DFT results

compound & symmetry & method & remark & bulk modulus [GPa] \\
\hline
hexagonal ZrPt3Si2 & P6/mmm & r2SCAN & - & 207 \\
trigonal Hf2Ti2CN3 & P-3m1 & PBEsol & - & 267 \\
Ca2RhLiN & P4/mmm & PET-OMat-S (machine-learned potential) & - & 61 \\
rhombohedral NaZnCl3 & R-3 & LDA & - & 41 \\
tetragonal LaFeGa5 & P4/mmm & MACE-MPA-0 (machine-learned potential) & not the ground state & 72 \\
rhombohedral Ga2Al5P4Bi3 & R3m & PET-MAD-S 1.6 (machine-learned potential) & - & 59 \\
trigonal Mg6Pd2Cu & P-3m1 & PET-MAD-S 1.6 (machine-learned potential) & - & 62 \\
Sr2CdSn3 & Cm & PBEsol & - & 40 \\
NiPd5 & Cmmm & EAM (force field) & - & 189 \\
orthorhombic TaW2Mo & Immm & HISS & - & 303 \\
monoclinic Ba4Tl3InBi4 & Cm & PBEsol & - & 29 \\
K3MoO3F3 & R3 & PBEsol & - & 34 \\